Computed values

When Ga on a lattice site complexed with Te on a lattice site in Si (silicon) (charge 0, spin 1/2, about C3v symmetry, nucleus: Si with 4 Si at 2.35 to 2.36 Å, 5.77 Å from the atom with the most spin, mean of 3 alike) is calculated with PBEsol on HSE06 geometries (remark: the cell is far too small for this state; sensitive to the k-mesh; the isotropic part lacks core polarization), the ²⁹Si isotropic hf coupling (Axx + Ayy + Azz)/3 is -23.1 MHz and the ²⁹Si anisotropic hyperfine parameter b (with A∥ = a + 2b) is -0.17 MHz.
We ran r2SCAN meta-GGA on Zn₂SnO₄ (P₄₁₂₂) doped with 3.1×10^21 cm^-3 Ce on Zn sites (12.5% substitution) (periodic array of neutral dopants, site beside 4 O, at the undoped r2SCAN lattice, no spin-orbit coupling) (remark: not checked against measurements) and found that its EV(doped) − EV(undoped) with the host cores aligned is -0.113 eV, its retained spectral weight at the valence band maximum (VBM) is 85 %, its cerium character of the valence band edge is 0.6 %, its spin splitting at the top of the valence band (E_minority − E_majority) is 0.000 eV, its doping-induced conduction band edge shift (aligned at the host cores) is 0.064 eV and its fraction of spectral weight preserved at the conduction band edge is 84 %.